Computed values

r2SCAN+rVV10 run on α-cristobalite SiO2(101) surface with 4.9 single silanol groups per nm², band of the Si-O stretch of OH bonded to Si (mixed with the motion of the slab's own bonds; 3 modes per cell) at the reacting site after the step Ga-O-H* + HfCl4 → Ga-O-HfCl3* + HCl (earlier: GaMe3 binds at O-H and loses Me as CH4, then H2O replaces the grafted group's Me with OH, releasing CH4 (twice)), 1.6 nm² surface cell (remark: not checked against measurements; the product may have lower forms) finished: infrared intensity per cell for polarization perpendicular to the surface = 140 km/mol
DFT (PBEsol) run on bare monoclinic HfO2 (-111) slab, band of the rock of CH3 bonded to N (the higher in wavenumber of 2 such; one mode per cell) at the reacting site after the step SiMe3(NMe2) → SiMe3* + NMe2*, 1.3 nm² surface cell (remark: not checked against measurements; the product may have lower forms; rough, from few k-points) finished: IIR per cell (in-plane, x + y) = 3.6 km/mol
r2SCAN+rVV10 run on Si (001) (2×1 phase, Cl-capped elsewhere), band of the Si-Cl stretch of Cl bonded to Si (one mode per cell) at the reacting site after the step SiHCl3(g) → SiHCl2* + Cl* (at the two atoms of one dimer (bare Si and bare Si)), 2.4 nm² surface cell (remark: not checked against measurements; the product may have lower forms) finished: infrared intensity per cell for polarization perpendicular to the surface = 0.8 km/mol